Simulation summary

Crystal, Space group, System, Method, Result
Li3AgAu2At6, P31m, -, HSE06, formation energy -0.9 eV per atom
Al2B5N6P, R3m, -, r²SCAN+SOC, formation energy -0.8 eV per atom
RbS4TlY2, P-6m2, -, HSE06+BSE, refractive index at 589 nm with excitons 2.637
As2MnRhSr, F222, -, WC, magnetic moment 0.0 μB per atom
ordered ZnS0.5Se0.5, R3m, ε_biax = +1% in the (0001) plane, optB88-vdW, calculated band gap 1.4 eV
Nb3Zn2, I4/mmm, on the lattice of Nb3Au2, HSE06, calculated band gap 0.0 eV
CSn, P4_2/mnm, -, B1WC, calculated smallest direct gap 1.857 eV
Co3Rh2, I4/mmm, -, PBEsol, volume 12 Å³ per atom